DFT (PBEsol) predicts that ErIr₄Mg [F4̄3m] has a DOS within ~0.2 eV of E_F of 1.727 states/eV per atom, a spin polarisation of the electronic states near the Fermi level of -53.98 % and a largest atomic spin magnetic moment of 2.653 μ_B.
v2-sregTM gives Pt2FeSi [Fmmm] a DOS within ~0.2 eV of E_F of 0.430 states/eV per atom, a spin polarisation of the electronic states near the Fermi level of -27.60 % and a largest atomic spin magnetic moment of 2.558 μ_B.
rSCAN predicts that AlNiW [Cmmm] has a DOS within ~0.2 eV of E_F of 0.592 states/eV per atom.
N12 gives Sc4BSb2 [I4/mmm] (-3% biaxial strain in the (100) plane) a DOS within ~0.2 eV of E_F of 0.651 states/eV per atom, an energy relative to the unstrained structure of 27.46 meV per atom and a mean in-plane stress (negative in compression) of -7.414 GPa.
DFT-LDA gives FeCu7 [I4/mmm] (on the lattice of FePd7) a DOS within ~0.2 eV of E_F of 0.751 states/eV per atom, a spin polarisation of the electronic states near the Fermi level of -60.52 % and a largest atomic spin magnetic moment of 3.038 μ_B.
HSE06 hybrid DFT predicts that CNS₂Y₄ [P2/m] has a DOS within ~0.2 eV of E_F of 0.192 states/eV per atom.
HSE06 hybrid DFT predicts that CdNRhSr₂ [P4/mmm] (-2% uniaxial strain parallel to [001]) has a DOS within ~0.2 eV of E_F of 0.255 states/eV per atom.
DFT (PBEsol) gives Co₂FeTa₂ [Immm] (using the Zr₂FeCo₂ cell parameters) a DOS within ~0.2 eV of E_F of 1.200 states/eV per atom, a spin polarisation of the electronic states near the Fermi level of -9.16 % and a largest atomic spin magnetic moment of 2.227 μ_B.
optB88-vdW predicts that Mo₃S₄Te₂ [P3̄m1] has a DOS within ~0.2 eV of E_F of 0.345 states/eV per atom.
DFT (PBEsol) predicts that Pd2GaPb3 [Fmm2] has a DOS within ~0.2 eV of E_F of 0.415 states/eV per atom, a Voigt–Reuss–Hill shear modulus of 23.86 GPa, a VRH Young's modulus of 65.22 GPa, a ν (Hill average) of 0.367, a polycrystalline longitudinal sound velocity of 3.107 km s⁻¹ and a v_t (polycrystal) of 1.424 km s⁻¹.
HSE06 hybrid DFT predicts that OSe₂TeY [P4/nmm] (using the LaTeSe₂O cell parameters) has a DOS within ~0.2 eV of E_F of 0.122 states/eV per atom.
DFT (PBEsol) gives AsCuSr [I4₁md] a DOS within ~0.2 eV of E_F of 0.187 states/eV per atom, a Voigt–Reuss–Hill shear modulus of 40.28 GPa, a VRH Young's modulus of 100.4 GPa, a stiffness matrix element C11 of 120.2 GPa, a stiffness matrix element C12 of 29.79 GPa and a stiffness matrix element C13 of 36.40 GPa.
vdW-DF gives Y4Ir3Au [P4/mmm] (remark: doubtful) a DOS within ~0.2 eV of E_F of 0.462 states/eV per atom.
DFT-LDA gives Ca5Ga4Pb [P4/mmm] a DOS within ~0.2 eV of E_F of 0.405 states/eV per atom.
DFT (PBEsol) gives AlPt₂Ti [P4/mmm] (using the TiCu₂Al cell parameters) a DOS within ~0.2 eV of E_F of 0.741 states/eV per atom and an average v_F of 3.888 10⁵ m/s.
DFT (PBEsol) gives Y4CdAuZn2 [Pmm2] (+1.5% biaxial strain in the (100) plane) a DOS within ~0.2 eV of E_F of 0.899 states/eV per atom, an energy relative to the unstrained structure of 2.699 meV per atom and a mean in-plane stress (negative in compression) of 1.312 GPa.
rev-vdW-DF2 predicts that Ta₂Te₃ [C2/m] (-1.5% uniaxial strain parallel to [010]) has a DOS within ~0.2 eV of E_F of 0.485 states/eV per atom, an energy relative to the unstrained structure of 1.520 meV per atom and a tension-positive uniaxial stress of -1.281 GPa.
DFT (PBEsol) predicts that tetragonal rutile O₂V (strained +3.38% in shear between [110] and [001]) has a DOS within ~0.2 eV of E_F of 0.510 states/eV per atom, a spin polarisation of the electronic states near the Fermi level of 81.66 %, a largest atomic spin magnetic moment of 0.864 μ_B, an energy relative to the unstrained structure of 4.640 meV per atom and a shearing stress of 4.538 GPa.
r2SCAN+D4 gives NaCl-type GaTe a DOS within ~0.2 eV of E_F of 0.375 states/eV per atom and an average v_F of 11.93 10⁵ m/s.
WC predicts that CInMoNb [P3̄m1] has a DOS within ~0.2 eV of E_F of 0.541 states/eV per atom.
DFT (PBEsol) gives AgAu₂In₂Ni [P3m1] a DOS within ~0.2 eV of E_F of 0.294 states/eV per atom, a Voigt–Reuss–Hill shear modulus of 14.03 GPa, a VRH Young's modulus of 40.47 GPa, a stiffness matrix element C11 of 154.6 GPa, a stiffness matrix element C12 of 136.7 GPa and a stiffness matrix element C13 of 87.03 GPa.
HSE06 hybrid DFT gives CaIrSn2 [Cmcm] a DOS within ~0.2 eV of E_F of 0.289 states/eV per atom.
r2SCAN meta-GGA predicts that Ca2PtAu [Amm2] (+2.4% uniaxial strain along [100]) has a DOS within ~0.2 eV of E_F of 0.337 states/eV per atom, an average v_F of 7.068 10⁵ m/s and a tension-positive uniaxial stress of 1.374 GPa.
HSE06 hybrid DFT predicts that N₃Sc₂Sn [P3̄m1] has a DOS within ~0.2 eV of E_F of 0.182 states/eV per atom.